Calculations on CdNa2SiS2Se2 in Fmm2 with r2SCAN-L yield a conduction-band effective mass of 0.25 mₑ. With r2SCAN, we obtain for LiNa3H4S4 in P1 a conduction-band effective mass of 0.46 mₑ. With HSE06, we obtain for zirconium tin sulfide (Zr2SnS6) in C2/m a conduction-band effective mass of 0.57 mₑ. With LDA, we obtain for RbKLaYO4 in P2/m a conduction-band effective mass of 0.64 mₑ. Calculations on yttrium indium sulfide (YInS3) in Pnma with PBEsol (remark: doubtful) yield a conduction-band effective mass of 0.63 mₑ. With r2SCAN, we obtain for CdZn3SSe2Te in P1 a conduction-band effective mass of 0.13 mₑ. With SCAN+rVV10, we obtain for AlNaPo2 in I4/mcm a conduction-band effective mass of 0.24 mₑ. Calculations on Tl3IBr2 in Immm with BEEF-vdW (remark: doubtful) yield a conduction-band effective mass of 0.37 mₑ. Calculations on As2OSe2 in C2/m with HLE16 yield a conduction-band effective mass of 0.52 mₑ. With r2SCAN, we obtain for Tl2HSeBr in P21/m (remark: doubtful) a conduction-band effective mass of 0.32 mₑ. Calculations on In2Bi2STe5 in R3m with HSE06 yield a conduction-band effective mass of 0.24 mₑ. With r2SCAN+rVV10, we obtain for SnAsS3 in R-3 a conduction-band effective mass of 0.48 mₑ. With mBJ, we obtain for MgCu2SiS2Se2 in Fmm2 a conduction-band effective mass of 0.30 mₑ. Calculations on CaMgSe2 in R3m with TASK yield a conduction-band effective mass of 0.73 mₑ. Calculations on ZnCd3Te4 in R3m with rev-vdW-DF2 yield a conduction-band effective mass of 0.04 mₑ. With LDA, we obtain for yttrium scandium aluminum nitride (YSc2Al2N5) in Cm a conduction-band effective mass of 0.30 mₑ.